First-principles data

gas-phase reaction Ba(dmap)2 + H2O → Ba(OH)(dmap) + Hdmap, dmap: 1-dimethylamino-2-propoxo by transition-state theory on ωB97M-V//PBE0-D3(BJ) (remark: not checked against measurements; the saddle lies below the separated products; the reactants first form a complex; the barrier from the reactants' complex may be much higher) → log10 of the rate per molecule in s⁻¹ under 100 Pa of the co-reactant (200 °C) 5.6, log10 of the rate per molecule in s⁻¹ under 100 Pa of the co-reactant (300 °C) 6.4
Pt(CH3)2(CO) + HCl → PtH(CH3)2Cl(CO) (gas phase, oxidative addition) by transition-state theory with Eckart tunneling on PW6B95-D3(BJ)//ωB97X-D3(BJ) (remark: the same calculation in ωB97M-V missed its lab check on rates; overstated, as the saddle lies below the reactants; may be far slower at low pressure) → log10 of the rate constant in cm³ molecule⁻¹ s⁻¹ (100 °C, high-pressure limit) -13.9, log10 of the rate constant in cm³ molecule⁻¹ s⁻¹ (200 °C, high-pressure limit) -13.7, log10 of the rate constant in cm³ molecule⁻¹ s⁻¹ (300 °C, high-pressure limit) -13.6, log10 of the rate constant in cm³ molecule⁻¹ s⁻¹ (400 °C, high-pressure limit) -13.4
the aqueous cleavage of the Si-O bond of SiH-O at a corner of the cage Si4O6, whose other corners bear H (a cluster model of hydrogen silsesquioxane) by acid hydrolysis with H3O⁺, 3 further explicit waters, etchant at 1 mol/L, associative path by ωB97M-V/SMD//B3LYP-D4 (remark: this method missed its lab check; the change with temperature is unreliable; probably too high, as the hydronium must stay beside the bond) → Gibbs energy barrier at 80 °C (largest rise from the reactants or any minimum reached first) 73.4 kJ/mol, log10 of the Eyring rate per bond in s⁻¹ (80 °C, 1 mol/L of etchant) 2.0, Gibbs energy barrier at 160 °C (largest rise from the reactants or any minimum reached first) 89.0 kJ/mol, log10 of the Eyring rate per bond in s⁻¹ (160 °C, 1 mol/L of etchant) 2.2
GaMe3 adsorbed on amorphous SiO2 with 4.1 Si-CH3 per nm², undissociated, 0.69 molecules/nm² by r²SCAN+rVV10 (remark: one small patch, and a learned potential made the glass; at best metastable, as a reacted form is lower in r2SCAN+rVV10) → net Bader charge on the adsorbate -0.01 e, vacuum level shift on adsorption 0.31 eV